First-principles data

At the r2SCAN+rVV10 level, AgPtTe₄ [P2/m, monoclinic] shows an electric field gradient Vzz at Ag of 8.85 ×10²¹ V/m² and an EFG asymmetry (Ag) of 0.09.
According to r2SCAN+rVV10, C₁₄H₂₀N₂O [P1̄, triclinic] has an electric field gradient Vzz at O of -14.1 ×10²¹ V/m², an EFG asymmetry (O) of 0.29, a magnitude of the O quadrupole coupling constant of 8.70 MHz and a highest NQR transition frequency for O of 2.57 MHz.
According to r²SCAN, AcPO4 [P21/c] has an electric field gradient Vzz at Ac of 20.6 ×10²¹ V/m², an EFG asymmetry (Ac) of 0.66, an electric field gradient Vzz at P of -0.93 ×10²¹ V/m² and an EFG asymmetry (P) of 0.99.
According to r2SCAN+rVV10, C₃₀H₂₄CoN₈O₁₀ [P1̄, triclinic] has an electric field gradient Vzz at Co of -2.24 ×10²¹ V/m², an EFG asymmetry (Co) of 0.40, a magnitude of the Co quadrupole coupling constant of 22.7 MHz and a highest NQR transition frequency for Co of 4.79 MHz.
At the r2SCAN+rVV10 level, Na₃Eu₃Bi₂Sb [P6̄2m, hexagonal] shows an electric field gradient Vzz at Sb of -7.28 ×10²¹ V/m², an EFG asymmetry (Sb) of 0.00, a magnitude of the Sb quadrupole coupling constant of 95.6 MHz and a highest NQR transition frequency for Sb of 28.7 MHz.
At the r2SCAN+rVV10 level, BaSr₃Ni₂ [C2/m, monoclinic] shows an electric field gradient Vzz at Ba of -6.45 ×10²¹ V/m², an EFG asymmetry (Ba) of 0.44, a magnitude of the Ba quadrupole coupling constant of 36.8 MHz and a highest NQR transition frequency for Ba of 19.0 MHz.
At the r2SCAN+rVV10 level, TlBiCdBr₆ [P3̄1c, trigonal] shows an electric field gradient Vzz at Tl of -0.49 ×10²¹ V/m², an EFG asymmetry (Tl) of 0.00, an electric field gradient Vzz at Bi of 0.66 ×10²¹ V/m², an EFG asymmetry (Bi) of 0.00, a magnitude of the Bi quadrupole coupling constant of 6.70 MHz and a highest NQR transition frequency for Bi of 1.12 MHz.
According to r2SCAN+rVV10, WSe₂ [C2/m, monoclinic] has an electric field gradient Vzz at W of 13.4 ×10²¹ V/m² and an EFG asymmetry (W) of 1.
According to r²SCAN, BaNi [Cmcm, orthorhombic] has an electric field gradient Vzz at Ba of -5.97 ×10²¹ V/m², an EFG asymmetry (Ba) of 0.32, a magnitude of the Ba quadrupole coupling constant of 34.0 MHz, a highest NQR transition frequency for Ba of 17.3 MHz, an electric field gradient Vzz at Ni of -1.50 ×10²¹ V/m² and an EFG asymmetry (Ni) of 0.66.
According to r²SCAN, Fe₂Ni₉Zn [P4/mmm, tetragonal] has an electric field gradient Vzz at Fe of 0.12 ×10²¹ V/m², an EFG asymmetry (Fe) of 0.00, an electric field gradient Vzz at Zn of 0.34 ×10²¹ V/m², an EFG asymmetry (Zn) of 0.00, a magnitude of the Zn quadrupole coupling constant of 1.00 MHz and a highest NQR transition frequency for Zn of 0.300 MHz.
At the r2SCAN+U level, Sr₂Y₂Cu₂O₇ [Ima2, orthorhombic] shows an electric field gradient Vzz at Sr of 1.51 ×10²¹ V/m², an EFG asymmetry (Sr) of 0.86, a magnitude of the Sr quadrupole coupling constant of 11.2 MHz, a highest NQR transition frequency for Sr of 1.74 MHz, an electric field gradient Vzz at Cu of -10.3 ×10²¹ V/m² and an EFG asymmetry (Cu) of 0.01.
At the r²SCAN level, Ni₄Pd₅Cu [P4/mmm, tetragonal] shows an electric field gradient Vzz at Cu of -0.79 ×10²¹ V/m², an EFG asymmetry (Cu) of 0.00, a magnitude of the Cu quadrupole coupling constant of 4.18 MHz and a highest NQR transition frequency for Cu of 2.09 MHz.
According to r²SCAN, TlH₆As₃O₁₁ [C2/m, monoclinic] has an electric field gradient Vzz at Tl of -10.6 ×10²¹ V/m² and an EFG asymmetry (Tl) of 0.92.
According to r²SCAN, CsRbBeF₄ [P2₁/m, monoclinic] has an electric field gradient Vzz at Cs of 5.21 ×10²¹ V/m², an EFG asymmetry (Cs) of 0.51, a magnitude of the Cs quadrupole coupling constant of 0.432 MHz, a highest NQR transition frequency for Cs of 0.090 MHz, an electric field gradient Vzz at Rb of -3.47 ×10²¹ V/m² and an EFG asymmetry (Rb) of 0.12.
According to r²SCAN, CaGa₂Sb₂O₇ [R32, rhombohedral] has an electric field gradient Vzz at Ca of -1.85 ×10²¹ V/m², an EFG asymmetry (Ca) of 0.00, a magnitude of the Ca quadrupole coupling constant of 1.82 MHz, a highest NQR transition frequency for Ca of 0.390 MHz, an electric field gradient Vzz at Ga of 0.046 ×10²¹ V/m² and an EFG asymmetry (Ga) of 0.00.
At the r²SCAN level, L12 NbRu₃ shows an electric field gradient Vzz at Nb of 0.00 ×10²¹ V/m², an electric field gradient Vzz at Ru of -0.88 ×10²¹ V/m², an EFG asymmetry (Ru) of 0.00, a magnitude of the Ru quadrupole coupling constant of 9.81 MHz and a highest NQR transition frequency for Ru of 2.94 MHz.
According to r²SCAN, CaAuGa [Pnma, orthorhombic] has an electric field gradient Vzz at Ca of 0.80 ×10²¹ V/m², an EFG asymmetry (Ca) of 0.49, a magnitude of the Ca quadrupole coupling constant of 0.789 MHz, a highest NQR transition frequency for Ca of 0.165 MHz, an electric field gradient Vzz at Ga of 6.02 ×10²¹ V/m² and an EFG asymmetry (Ga) of 0.07.
According to r²SCAN, Ca₂HfPt₄Si₃ [P4̄m2, tetragonal] has an electric field gradient Vzz at Ca of 0.97 ×10²¹ V/m², an EFG asymmetry (Ca) of 0.94, a magnitude of the Ca quadrupole coupling constant of 0.954 MHz, a highest NQR transition frequency for Ca of 0.185 MHz, an electric field gradient Vzz at Hf of 7.11 ×10²¹ V/m² and an EFG asymmetry (Hf) of 0.00.
According to r2SCAN+rVV10, CsTlGeBr₂Cl₂ [I4mm, tetragonal] has an electric field gradient Vzz at Ge of -2.45 ×10²¹ V/m², an EFG asymmetry (Ge) of 0.00, a magnitude of the Ge quadrupole coupling constant of 11.6 MHz, a highest NQR transition frequency for Ge of 1.94 MHz, an electric field gradient Vzz at Cl of 12.5 ×10²¹ V/m² and an EFG asymmetry (Cl) of 0.09.
At the r²SCAN level, Mg₂Ag₇ [Cmcm, orthorhombic] shows an electric field gradient Vzz at Mg of -0.15 ×10²¹ V/m², an EFG asymmetry (Mg) of 0.19, a magnitude of the Mg quadrupole coupling constant of 0.708 MHz and a highest NQR transition frequency for Mg of 0.211 MHz.
At the r2SCAN+rVV10 level, Cs₂Sc₂ZrTe₆ [C2/m, monoclinic] shows an electric field gradient Vzz at Cs of -10.2 ×10²¹ V/m², an EFG asymmetry (Cs) of 0.00, a magnitude of the Cs quadrupole coupling constant of 0.843 MHz, a highest NQR transition frequency for Cs of 0.181 MHz, an electric field gradient Vzz at Sc of -0.72 ×10²¹ V/m² and an EFG asymmetry (Sc) of 0.05.
At the r²SCAN level, ScMnSn [P6̄2m, hexagonal] shows an electric field gradient Vzz at Sc of -0.90 ×10²¹ V/m², an EFG asymmetry (Sc) of 0.39, a magnitude of the Sc quadrupole coupling constant of 4.79 MHz, a highest NQR transition frequency for Sc of 1.01 MHz, an electric field gradient Vzz at Mn of 2.15 ×10²¹ V/m² and an EFG asymmetry (Mn) of 0.90.
According to r²SCAN, Sc₃MgN [C2/m, monoclinic] has an electric field gradient Vzz at Mg of 0.57 ×10²¹ V/m², an EFG asymmetry (Mg) of 0.15, a magnitude of the Mg quadrupole coupling constant of 2.77 MHz, a highest NQR transition frequency for Mg of 0.826 MHz, an electric field gradient Vzz at N of -0.69 ×10²¹ V/m² and an EFG asymmetry (N) of 0.13.
According to r²SCAN, Ni₄InSb [Cmcm, orthorhombic] has an electric field gradient Vzz at In of -13.7 ×10²¹ V/m², an EFG asymmetry (In) of 0.24, a magnitude of the In quadrupole coupling constant of 256 MHz, a highest NQR transition frequency for In of 42.4 MHz, an electric field gradient Vzz at Sb of 6.28 ×10²¹ V/m² and an EFG asymmetry (Sb) of 0.59.
According to r²SCAN, Co₃NiAlGe₃ [R3, rhombohedral] has an electric field gradient Vzz at Ge of -9.20 ×10²¹ V/m², an EFG asymmetry (Ge) of 0.51, a magnitude of the Ge quadrupole coupling constant of 43.6 MHz and a highest NQR transition frequency for Ge of 7.12 MHz.
According to r2SCAN+U+rVV10, Ag2CoBr4 [I-42m] has an electric field gradient Vzz at Br of -14.8 ×10²¹ V/m², an EFG asymmetry (Br) of 0.23, a magnitude of the Br quadrupole coupling constant of 110 MHz and a highest NQR transition frequency for Br of 55.6 MHz.
At the r2SCAN+rVV10 level, Cs₂Bi₂PuS₆ [C2/m, monoclinic] shows an electric field gradient Vzz at Cs of -12.5 ×10²¹ V/m², an EFG asymmetry (Cs) of 0.15, a magnitude of the Cs quadrupole coupling constant of 1.04 MHz, a highest NQR transition frequency for Cs of 0.222 MHz, an electric field gradient Vzz at Bi of -3.78 ×10²¹ V/m² and an EFG asymmetry (Bi) of 0.60.
According to r²SCAN, Pt₅AlSb [P4/mmm, tetragonal] has an electric field gradient Vzz at Al of -0.52 ×10²¹ V/m², an EFG asymmetry (Al) of 0.00, a magnitude of the Al quadrupole coupling constant of 1.83 MHz, a highest NQR transition frequency for Al of 0.548 MHz, an electric field gradient Vzz at Sb of -2.90 ×10²¹ V/m² and an EFG asymmetry (Sb) of 0.00.
At the r²SCAN level, Hf3Zr3MnSb2 [P-62m] shows an electric field gradient Vzz at Sb of 0.49 ×10²¹ V/m², an EFG asymmetry (Sb) of 0.20, a magnitude of the Sb quadrupole coupling constant of 6.46 MHz and a highest NQR transition frequency for Sb of 1.92 MHz.
At the r²SCAN level, MgPd₄PtAs [P4/mmm, tetragonal] shows an electric field gradient Vzz at Mg of 0.15 ×10²¹ V/m², an EFG asymmetry (Mg) of 0.00, a magnitude of the Mg quadrupole coupling constant of 0.700 MHz, a highest NQR transition frequency for Mg of 0.210 MHz, an electric field gradient Vzz at As of 2.46 ×10²¹ V/m² and an EFG asymmetry (As) of 0.00.
At the r²SCAN level, CrFeNi2 [P4/mmm] shows an electric field gradient Vzz at Ni of 2.10 ×10²¹ V/m², an EFG asymmetry (Ni) of 0.75, a magnitude of the Ni quadrupole coupling constant of 8.23 MHz and a highest NQR transition frequency for Ni of 4.49 MHz.
At the r2SCAN+rVV10 level, SrSn₂As₂ [R3̄m, rhombohedral] shows an electric field gradient Vzz at Sr of 0.00 ×10²¹ V/m², an electric field gradient Vzz at Sn of -7.17 ×10²¹ V/m², an EFG asymmetry (Sn) of 0.00, an electric field gradient Vzz at As of -6.69 ×10²¹ V/m², an EFG asymmetry (As) of 0.00 and a magnitude of the As quadrupole coupling constant of 50.3 MHz.